DFT results

At the TM level, Co10MoCrW2Ti2 in Imm2 shows an average DOS within approximately ±0.4 eV of the Fermi level of 0.970 states/eV per atom, a spin polarization P close to the Fermi level of 6.92 % and a largest atomic spin magnetic moment of 1.687 Bohr magnetons.
At the HSE12 level, Sn6GaBa2 in Fm-3m shows an average DOS within approximately ±0.4 eV of the Fermi level of 0.370 states/eV per atom.
According to r²SCAN+SOC, PtCaGe(001) in P21/c (3.5 Å thin film) has a work function φ of 3.55 eV.
At the HSE06 hybrid DFT level, the (10-10) surface of Rh2Au3Zn4 in P-3m1 (3.7 Å film) shows a calculated energy gap of 0.00 eV.
According to SCAN+rVV10, ZrCrB in P4/nmm has a calculated energy gap of 0.00 eV.
At the HISS level, the (100) surface of Li2O in P42/mnm (10.7 Å film) shows a calculated E_g (direct) of 3.886 eV.
According to r2SCAN meta-GGA, the point defect Fe(Al) (site 2 of 2) in D022 Al3Nb (1 out of 27) has an average DOS within approximately ±0.4 eV of the Fermi level of 0.235 states/eV per atom, a spin polarization P close to the Fermi level of -13.38 %, a total magnetization of the cell of 4.259 Bohr magnetons and a largest atomic spin magnetic moment of 3.031 Bohr magnetons.
According to r2SCAN meta-GGA, the (110) surface of Mg4Pd5Bi in P4/mmm (9.1 Å film) has a mean nearest-neighbour distance of 2.691 Å, a film thickness (nucleus to nucleus) of 7.264 Å and a shortest nearest-neighbor distance of 2.573 Å.
According to revPBE0, Tl2CS3 in C2/c has a calculated energy gap of 3.30 eV.
According to SOGGA, Ga6NSb2PAs2 in Pm (remark: doubtful: it includes the strain energy of another functional's geometry) has an E_mix (ref. Ga6NP3As2 and Ga6NSb3As2, both Pm) of 31.02 meV atom⁻¹.
At the GGA-PBEsol level, Pd2TiHf3(110) in P4mm (9.1 Å thin film) shows an average DOS within approximately ±0.2 eV of the Fermi level of 1.071 states/eV per atom.
At the GGA-PBEsol level, Ga substituting for Cd (site 3 of 3) in Cd3Zn3SSe5 in P3m1 (1 in 9) shows a substitution energy E_sub of 0.67 eV.
At the r2SCAN meta-GGA level, In2Ga2N3As in R3m shows a length of lattice vector a of 3.557 Å and a lattice constant c of 35.22 Å.
At the rVV10 level, a 2D sheet of ScOI in C2/m (layer number N = 1) shows a calculated energy gap of 1.89 eV.
At the RS-DDH level, the point defect Mo(Al) in rhombohedral AlLaO3 (1 out of 8) shows a calculated ε(lowest unoccupied) − ε(highest occupied) of 3.631 eV, a total magnetization of the cell of 3 Bohr magnetons and a largest atomic spin magnetic moment of 1.775 Bohr magnetons.
At the GGA-PBEsol level, ZrPtCuAl in F-43m (remark: without LO-TO splitting) shows a highest optical phonon frequency at Γ of 253 1/cm.
According to r²SCAN+SOC, a neutral Mo-on-Pt antisite in MoCr4Pt in F-43m (24-atom cell) has an average DOS within approximately ±0.4 eV of the Fermi level of 0.953 states/eV per atom.
At the GGA-PBEsol level, UCs2I5Br in I4mm shows a ΔE_f of -1.41 eV/atom.
At the r2SCAN meta-GGA level, Al3CuTi4(11-20) in R3m (4.3 Å thin film) shows an average DOS within approximately ±0.2 eV of the Fermi level of 1.002 states/eV per atom.
According to HISS, NdKS2 in R-3m has a largest atomic spin magnetic moment of 2.973 Bohr magnetons.
According to MACE-MPA-0 (machine-learned potential), Al2Co3Nb in P4/mmm has an average volume per atom of 12.6 Å³ per atom.
At the AM05 level, Ga2AuRh2MnTi2 in P-4m2 shows an average DOS within approximately ±0.4 eV of the Fermi level of 0.500 states/eV per atom.
According to r²SCAN+D3(BJ)-ATM, the point defect In(Ga) in AlGaBa in P4/nmm (1 out of 8) has a substitution energy E_sub of 0.18 eV.
According to GGA-PBEsol, NbHf4N5 in I4/m has an average volume per atom of 11.2 Å³ per atom.
According to r2SCAN meta-GGA, Nb3Ti2N5(110) in I4/mmm (6.5 Å thin film) has a specific surface energy of 1.50 J m⁻².
At the HSE06 hybrid DFT level, the point defect Va(Na)^{0} (site 1 of 2) in RhLiNa2Cl6 in R3 (30-atom host supercell) shows a calculated largest E_g near the Fermi energy of 1.731 eV, a calculated ε(lowest unoccupied) − ε(highest occupied) of 0.520 eV, a total magnetization of the cell of 1 Bohr magnetons and a largest atomic spin magnetic moment of 0.700 Bohr magnetons.
According to r2SCAN meta-GGA, Pd substituting for Ta in Ta in Im-3m (1 in 32) (remark: doubtful) has an average DOS within approximately ±0.4 eV of the Fermi level of 1.164 states/eV per atom.
At the HSE06 hybrid DFT level, Ruddlesden–Popper NiK2F4(001) (6.5 Å thin film) (remark: not the ground state) shows a largest atomic spin magnetic moment of 1.763 Bohr magnetons.
At the r2SCAN meta-GGA level, Co5Nb(100) in Cmmm (5.3 Å thin film) shows an average DOS within approximately ±0.2 eV of the Fermi level of 0.824 states/eV per atom, a spin polarization P close to the Fermi level of -32.08 % and a largest atomic spin magnetic moment of 1.988 Bohr magnetons.
According to vdW-DF3-opt2, Nb4TiGe3(101) in I4/mcm (11.2 Å thin film) has an average DOS within approximately ±0.2 eV of the Fermi level of 0.738 states/eV per atom.
At the r²SCAN+rVV10+SOC level, vacancy-ordered double perovskite HfCs2Br6(111) in Fm-3m (6.2 Å thin film) shows an IP of 6.48 eV.
According to GGA-PBEsol, the (001) surface of SrLa2SnO6 in P21/c (9.0 Å film) has a specific surface energy of 0.86 J m⁻².